Simulation summary

compound, case, method, remark, energy of the heaped or upright form less the flat-lying form [eV]
6-atom aluminum nucleus on the clean MgO(100) surface, no chemical reaction with the support, GGA-PBEsol, the same calculation in r2SCAN+rVV10 missed its lab check, 0.08
Ag6 cluster on Al(111), no chemical reaction with the support, RPBE, "the same calculation in r2SCAN+rVV10 missed its lab check; a larger cell may hold a lower, longer shape", 0.31
tin cluster (n = 3) on a graphene support, no chemical reaction with the support, r2SCAN+rVV10, "this method missed its lab check; the heaped form may be barely stable, or a saddle", 0.09
"5-atom Rh cluster on the β-Si₃N₄(101̄0) surface with NH₂ and NH groups at 4.5 and 4.5 per nm², respectively", no chemical reaction with the support, r2SCAN+rVV10, this method missed its lab check; may include a change of the surface itself; an atom lies within the surface; the flat form isn't level, -2.27
"Ta_4 on Si(111) terminated with 1 ML CH₃, counted as one CH₃ per top Si atom", no chemical reaction with the support, rev-vdW-DF2, the same calculation in r2SCAN+rVV10 missed its lab check; may include a change of the surface itself; rests on an intact structure that is metastable against reacting with the surface, -1.29
"2-atom W cluster on TiN(111), with a full layer of O in the places of the next N, and H on one O in three", no chemical reaction with the support, r2SCAN+rVV10, this method missed its lab check; rests on an intact structure that is metastable against reacting with the surface; an idealized termination, 0.49
a 4-atom Mo cluster on monolayer WS2, unreacted with the surface, rev-vdW-DF2, the same calculation in r2SCAN+rVV10 missed its lab check; the flat form isn't level, -0.56
Rh6 cluster on W(110), no chemical reaction with the support, RPBE, the same calculation in r2SCAN+rVV10 missed its lab check, 3.19
a 2-atom Ru cluster on α-cristobalite SiO2(101) with 4.9 F per nm², unreacted with the surface, r2SCAN+rVV10, this method missed its lab check; rests on an intact structure that is metastable against reacting with the surface, 0.02
Cu_3 on ML 1T-PtSe₂, no chemical reaction with the support, rev-vdW-DF2, the same calculation in r2SCAN+rVV10 missed its lab check; rests on an intact structure that is metastable against reacting with the surface, -0.12
cluster of 6 Mo atoms on adsorbate-free tetragonal W₂N(001) isostructural with β-Mo₂N, no chemical reaction with the support, GGA-PBEsol, "the same calculation in r2SCAN+rVV10 missed its lab check; rests on an intact structure that is metastable against reacting with the surface; the surface is metastable, as it has a lower form", 0.07
3-atom ruthenium nucleus on the clean TaC(100) surface, no chemical reaction with the support, GGA-PBEsol, the same calculation in r2SCAN+rVV10 missed its lab check, 2.19
5-atom nickel nucleus on the clean AlN(101̄0) surface, no chemical reaction with the support, GGA-PBEsol, the same calculation in r2SCAN+rVV10 missed its lab check, 0.23
supported Mo_4 on the bare CoSi₂(111) surface terminated by the Si-Co-Si trilayer, no chemical reaction with the support, RPBE, the same calculation in r2SCAN+rVV10 missed its lab check; the flat form isn't level, 0.12
Pt_2/h-BN monolayer, no chemical reaction with the support, rev-vdW-DF2, the same calculation in r2SCAN+rVV10 missed its lab check, -0.48
Au4 cluster on Pt(111), no chemical reaction with the support, GGA-PBEsol, "the same calculation in r2SCAN+rVV10 missed its lab check; a larger cell may hold a lower, longer shape", 0.38